Crystal & Symmetry & Case & Functional & Remark & Result \\
\hline
platinum dialuminide & Fm3̄m & fluorite-type structure, in biaxial tension in (110), equal strains in the plane, free along its normal & r²SCAN & - & lowest vibrational frequency of a small supercell biaxially strained by 3% (rigid translations removed, imaginary shown as negative) 1.10 THz \\
nitrogen vacancy near the SiO₂/GaN(11̄00) interface & - & 3.3 Å into the GaN from interface 1, at a site bonded to 4 Ga & HSE & one site in one model & net spin moment, q = +1 0.00 μB; minimum Ga–Ga distance across the vacancy (q = +1) 2.94 Å \\
α-quartz GeO2 & P3121 & N on O's site next to P on Ge's site, charge 0, C1 symmetry, local vibrational mode: the highest of 7, shared by the defect's P and N & PBEsol at r2SCAN's lattice & its lab check passed, but had no case like this & harmonic vibrational frequency 1223 cm^-1 \\
α-cristobalite SiO2(101) with 4.9 single silanols per nm² & - & band of the Si-O stretch of OH bonded to Ga and Si (one mode per cell) at the reacting site after the step O-H* + GaMe3 → O-GaMe2* + CH4, 1.6 nm² cell & r2SCAN+rVV10 & such values missed their lab check in r2SCAN+rVV10; the product may have lower forms & harmonic frequency 861 cm^-1; harmonic wavenumber after deuteration (H → D) 861 cm^-1 \\